First-principles data

Formula & Space group & Case & Method & Remark & Result \\
\hline
diamond cubic Si & Fd-3m & ($\mathrm{In_{Si}}$ + $\mathrm{Te_{Si}}$) complex, charge +1, atom: Si with 3 Si at 2.34 to 2.35 Å and 1 Te at 2.59 Å, 2.6 Å from the defect & PBEsol ΔSCF on r2SCAN geometries & such values missed their lab check; one k-point can split like atoms by about 0.3 eV; the frozen core may make Si's shifts 10 to 20% too large & change in silicon 2p binding energy from its perfect-crystal value 0.87 eV \\
SiO2 on Si(110) & - & Si atom (bonded to 3 O at 1.63 to 1.64 Å and 1 Si at 2.55 Å; 1.4 Å from the defect's centre; 4.5 Å into the amorphous SiO2 from the interface) at an O vacancy (charge 0; 5.5 Å into the amorphous SiO2 from the interface) in a stack & r2SCAN ΔSCF on HSE06 geometries & atoms' shifts narrowly missed their lab check; one small model of the interface; the frozen core made Si's shifts 12% too large in test molecules; includes this model's interface dipole & Si 2p core-level shift relative to the mean binding energy inside defect-free Si 3.40 eV \\